Computed values

r2SCAN+rVV10 predicts that an unsupported (100) slab of rutile TiO2 (space group P42/mnm) containing 6 cation layers (2×2 slab, coverage of 5 HF per 54 Å² on each face) (remark: not checked against measurements) has an avg. bond length of surface F (bound to 1 cation) of 1.85 Å, an average Bader charge of surface F bonded to 1 cation of -0.69 e, a mean cation–F bond length for 2-coordinate F at the surface of 2.00 Å, an average Bader charge of 2-fold coordinated surface F of -0.72 e, a mean cation–O bond length for 2-coordinate O at the surface of 1.85 Å and an average Bader charge of 2-fold coordinated surface O of -1.08 e.